{"compound": "RbMgInTe2", "space_group": "Cmme", "method": "MS2", "DOS near E_F (about ±0.2 eV) [states/eV per atom]": 0.152}
{"compound": "Mn3P", "space_group": "I-4", "method": "BEEF-vdW", "remark": "doubtful", "DOS near E_F (about ±0.4 eV) [states/eV per atom]": 1.112, "spin polarization P close to the Fermi level [%]": -5.98, "largest single-site spin moment (m_max) [Bohr magnetons]": 1.146}
{"compound": "Li7Cu", "space_group": "Fm-3m", "method": "hybrid DFT (HSE06)", "calculated band gap E_g [eV]": 0.00}
{"compound": "Mn2GeSe4", "space_group": "I-42m", "system": "-0.8% uniaxial strain along [001]", "method": "DFT (PBEsol)", "largest single-site spin moment (m_max) [Bohr magnetons]": 3.886, "MAE per atom (> 0 for easy axis) [meV per atom]": -0.105, "MAE density (easy axis if positive) [MJ/m³]": -0.701, "element-resolved orbital moment for the most magnetic element [Bohr magnetons]": 0.017, "strain energy E_s [meV per atom]": 0.082}
{"compound": "C4H9N5", "space_group": "C2/c", "method": "DFT (LDA)", "calculated band gap E_g [eV]": 5.04}
{"compound": "ZnCdS4", "space_group": "P21/c", "method": "DFT (r2SCAN)", "remark": "doubtful", "electron band mass [m₀]": 0.52}
{"compound": "Rb2NaFeBr6", "space_group": "Fm-3m", "method": "DFT (PBEsol)", "remark": "not the ground state; doubtful", "electron band mass [m₀]": 2.09}
{"compound": "Ca8Co", "space_group": "Fm-3m", "method": "hybrid DFT (HSE06)", "polycrystalline longitudinal sound velocity [km/s]": 4.028, "transverse wave speed c_T in a polycrystalline solid [km/s]": 2.183, "Debye temperature from elastic constants [K]": 213.9}